Computed values

r²SCAN run on amorphous In-Zn oxide (In:Zn = 1:2), 12 O atoms (those within 4 Å of the defect) at an O vacancy (charge +2; the missing O was bonded to 2 In and 2 Zn; nearest metals In at 2.2 Å, Zn at 2.3 Å, Zn at 2.4 Å, In at 2.6 Å and Zn at 3.4 Å) (remark: not checked against measurements; a learned potential made the glass; includes a lasting rearrangement of the glass; without the cell's charged background, about 0.2 eV higher per unit of positive charge) finished: average initial-state O 1s BE shift vs. the same atoms in the defect-free cell = 0.41 eV